Computed values

Compound, Symmetry, Method, Aggregate shear-wave velocity VS [km s⁻¹], Debye temperature from elastic constants [K]
Ni3Ag2AuIn6, "R-3, No. 148", PET-OMat-S (machine-learned potential), 1.560, 190.6
Rb2InBiIBr5, P1, PBEsol, 1.041, 102.1
Hg2InAlF4, P1, PBEsol, 0.676, 79.84
Cd4S3Te, Cm, HSEsol+SOC, 1.813, 203.3